First-principles data

Formula; Symmetry; System; Functional; Remark; Result
product complex of the gas-phase protonolysis Sn(N(CH3)2)4 + N2H4 → Sn(N(CH3)2)3(NH2NH) + HN(CH3)2; -; singlet state; ωB97X-D3(BJ); -; "distance between the Sn and N atoms whose bond is broken in the reaction 2.44 Å; Mayer bond order for the tin–nitrogen bond that undergoes cleavage in the reaction 0.36; distance between the H and N atoms whose bond is broken in the reaction 2.66 Å; Mayer bond order for the hydrogen–nitrogen bond that undergoes cleavage in the reaction 0.00; Sn–N distance (bond formed in the reaction) 2.04 Å; Mayer bond order of the Sn–N bond formed in the reaction 0.91"
amorphous indium gallium oxide with an atomic In:Ga ratio of 2:1; -; "O atom (bonded to 3 In; 3.64 Å from the defect) at an O vacancy (charge 0; the missing O was bonded to 2 In and 1 Ga; nearest metals In at 1.7 Å, In at 1.9 Å, Ga at 2.0 Å, In at 3.6 Å and In at 3.8 Å)"; LAK on r2SCAN geometries; "such values missed their lab check; a learned potential made the glass"; ¹⁷O C_Q 4.90 MHz
interstitial C near the interface of SiO2 on the polar faces of 4H-SiC; -; 4.5 Å deep in a-SiO2 on C-face 4H-SiC (000-1), interface 2, bonded to 1 O and 1 Si in charge state +2, to 1 O and 2 Si in charge state -2; r²SCAN; "one site in one model; includes a wider rearrangement of the stack; the same calculation in HSE06 missed its lab check"; Fermi level above the 4H-SiC VBM at which charge states +1 and 0 have equal formation energy 0.20 eV
orthorhombic hafnia (HfO2); Pca21; F–Si defect pair (F_O–Si_Hf), charge 0, spin 1/2, on the O site with 3 Hf at a mean 2.10 Å, about C1 symmetry, nucleus: O with 1 Si at 1.70 Å and 2 Hf at 2.10 to 2.23 Å, 1.7 Å from the atom with the most spin; HSE; "this charge is never the stable one; the electron may be partly the host's own"; "isotropic ¹⁷O hyperfine constant A_iso -40.9 MHz; uniaxial hyperfine constant b of the oxygen-17 nucleus (A∥ = a + 2b) -6.24 MHz; C_Q(¹⁷O) -3.22 MHz; nuclear quadrupole coupling asymmetry η 0.83; net spin within the atom's Voronoi cell 0.040 electrons; l = 0 projected spin population in the atom's PAW sphere 0.005 electrons"